Computed values

G0W0 from r2SCAN + r2SCAN+rVV10 relaxation energies run on wurtzite CdS (#186), Cl_i defect (remark: a lower state may be missing; not converged with the cell's size; not checked against measurements) finished: (1+/1-) defect level above the top of the valence band = 1.18 eV
ωB97M-V//r2SCAN+rVV10 run on amorphous Al2O3 with 7.2 OH per nm², reaction butanal → butanal* (bound by its C and its O), 1.11 nm² cell (remark: not checked against measurements; one patch of a glass that a learned potential made; the product is barely a minimum; the slab has a lower form) finished: ΔE_rxn (separated reactants → adsorbed products) = -0.63 eV
HSE06 on r2SCAN+rVV10 geometries run on wurtzite GaN doped with 8.33% Gd on the cation sites, (0001) film, -2% biaxial strain, one Ga44Gd4N48 SQS, lowest-barrier unconstrained switching path found, 48 f.u. (remark: 4f levels left out) finished: calculated bandgap (at the transition state) = 3.10 eV
binary-encounter-Bethe (BEB) theory on Hartree-Fock orbitals with an ωB97M-V threshold run on gaseous IrFCl3, name: trichlorofluoroiridium (remark: not checked against measurements; its ionization threshold is unsure; Hartree-Fock's electronic state may differ from DFT's) finished: Maxwellian-averaged ionization rate coefficient at an electron temperature of 2 eV = 1.3e-16 m³/s, Maxwellian-averaged ionization rate coefficient at an electron temperature of 3 eV = 1.5e-15 m³/s, Maxwellian-averaged ionization rate coefficient at an electron temperature of 5 eV = 1.3e-14 m³/s, Maxwellian-averaged ionization rate coefficient at an electron temperature of 10 eV = 7.8e-14 m³/s
r2SCAN-D4/SMD//B3LYP-D4 run on the aqueous cleavage of the Zn-O bond of Zn(OH)(H2O)2-OZn(OH)(H2O)2 (a cluster model of an oxide of In, Ga, Zn or Sn, such as IGZO or ITO) by acetic acid, 3 further explicit waters, etchant at 1 mol/L, a path on which the metal first binds the new group (remark: this method missed its lab check; the metal has fewer neighbors than in many solids, so may react far more easily than its film; the metal may hold too few waters; ωB97M-V's barriers on metals are below measured ones; forms with a further bridge, which can be much lower, were left out) finished: activation free energy at 25 °C (largest rise from the reactants or any earlier minimum) = 28.4 kJ mol⁻¹, decadic logarithm of the Eyring–Polanyi rate per bond in s⁻¹ at 25 °C with etchant at 1 mol dm⁻³ = 7.8
HSE06 run on self-trapped holes (a peroxide at charge +2) in amorphous In-Ga-Zn oxide (In:Ga:Zn = 2:3:1), on atoms within a few Å of an O site at the top of the valence band, originally bonded to Zn at 1.90 Å, Zn at 1.92 Å, In at 2.07 Å (remark: a learned potential made the glass; not checked against measurements, and a related check on crystals missed; a single hole may be bound too weakly; one site in one model) finished: (2+/1+) defect level below the bottom of the conduction band = 1.32 eV, (1+/0) defect level below the bottom of the conduction band = 1.94 eV, (2+/1+) defect level above the top of the valence band = 1.18 eV, (1+/0) defect level above the top of the valence band = 0.56 eV
r2SCAN+rVV10 run on oxygen-deficient brookite TiO2 with 1 O vacancy and 2 Ti-site B per 16 f.u., lowest-energy config. found, stress σ = 0, s.g. P1 (remark: not checked against measurements; the brookite cell's phonons weren't tested) finished: shortest crystallographic axis length = 5.112 Å, length of the intermediate cell axis = 5.464 Å, longest cell parameter = 9.167 Å, V/Z = 32.01 Å^3, largest atomic shift from an ideal position = 1.19 Å
DD-PBE0 run on oxygen vacancy in amorphous In2O3, realization no. 5 of the 180-atom cell, electron chemical potential at the CBM, atomic reference ½O2 (remark: a learned potential made the glass; not checked against measurements) finished: E_f at the most stable site (q = +2) = 1.32 eV, E_f at the most stable site (q = 0) = 2.26 eV
r²SCAN run on amorphous InGaZnO4 with a low mass density of 5.53 g cm⁻³, Ga atom (bonded to 6 O; to 5 O without the defect; 3.51 Å from the defect) at interstitial H (charge -1; as H on metal; nearest metals Ga at 1.6 Å, Zn at 1.7 Å, Ga at 3.1 Å, Ga at 3.1 Å and Ga at 3.1 Å) (remark: such values missed their lab check; a learned potential made the glass; usually not the lowest form at this charge; the sign means little, as η is near 1) finished: ⁷¹Ga NMR quadrupolar coupling parameter C_Q = -18.1 MHz, electric field gradient asymmetry parameter = 0.92
vdW-DF2 run on MoOCl4 adsorbed on TiN(111), with a full layer of O in the places of the next N, coverage 1.08 per nm², intact (remark: an idealized termination; a bond of the surface opens) finished: shortest Cl-Ti bond length between adsorbate and surface = 2.53 Å
HSE06 on r2SCAN geometries run on indium gallium oxide (amorphous, 2 In per 1 Ga), O atom (bonded to 1 In and 2 Ga; 3.53 Å from the defect) at interstitial H (charge -1; as a hydroxyl; nearest metals Ga at 2.4 Å, In at 2.5 Å, Ga at 2.6 Å, In at 2.6 Å and In at 2.7 Å) (remark: such values missed their lab check; a learned potential made the glass; metals trap two of the electrons, and in HSE06 such forms are almost never as stable as charge +1) finished: ¹⁷O QCC (C_Q) = -3.67 MHz
harmonic transition-state theory on RPBE//rev-vdW-DF2 run on the reaction CH* → C* + H* on Co/Si-terminated CoSi(100) finished: log10 of the forward rate coefficient in s⁻¹ at 200 °C = -5.2, log10 of the forward rate coefficient in s⁻¹ at 300 °C = -1.9, log10 of the forward rate coefficient in s⁻¹ at 400 °C = 0.4